Compound & System & Method & Remark & Threshold defect concentration (lowering the lattice thermal conductivity at 300 K by 10%) [cm⁻³] & Threshold defect concentration (lowering the lattice thermal conductivity at 300 K by 50%) [cm⁻³] \\
\hline
diamond cubic silicon & B interstitial, defects of charge -1, ignoring scattering from mobile carriers & r²SCAN + T-matrix and Boltzmann transport & this method missed its lab check on dopants that give free carriers; rough, as its electronic state depends on the k-points & 4.8e+18 & 7.4e+19 \\